Calculated properties

Crystal & System & Method & Remark & Effective correlation energy U (negative for negative-U behavior), charge state -1 [eV] \\
\hline
La_Si defect near the polar-face SiO$_{2}$/4H-SiC interface & C-coordinated site (CN = 4) in 4H-SiC, d = 0.9 Å from interface 2, (000-1) C face in contact with SiO$_{2}$ & hybrid DFT (HSE06) & one site in one model; includes a wider rearrangement of the stack; not converged with the cell's size & 1.72 \\